In2NAs in R3m, -2% uniaxial strain along [0001] by PBEsol → volume 21.1 Å³/atom
RuNiGe2 in P4/mmm by SevenNet-l3i5 (machine-learned potential) → volume 13.3 Å³/atom
HfRuTiN3 in P3m1 by MACE-MPA-0 (machine-learned potential) → volume 10.4 Å³/atom
SrCaCu2O4 in I4/mmm, -0.5% equibiaxial strain in (001) by CHGNet 0.3.0 (machine-learned potential) → volume 12.7 Å³/atom